First-principles data

Crystal; System; Functional; Remark; Result
theta-aluminum(III) oxide; pair made of a substitutional Hf impurity at the Al site and H in an interstitial position (Hf_{Al}–H_{i}), charge state +1, total spin 1/2, Al site with CN = 6 (avg. Al–O 1.93 Å), point group ≈ Cs; HSE06; this charge is never the stable one; "total aluminum spin population 0.10 electrons; total hydrogen spin population 0.35 electrons; total hafnium spin population 0.18 electrons; total oxygen spin population 0.37 electrons"
wurtzite aluminium nitride; pair made of a substitutional Si impurity at the Al site and a native N interstitial (Si_{Al}–N_{i}), spin-1/2 center with charge -1 and roughly C1 symmetry; r2SCAN on HSE06 geometries; this charge is never the stable one; "total aluminum spin population 0.29 electrons; total nitrogen spin population 0.40 electrons; total silicon spin population 0.32 electrons"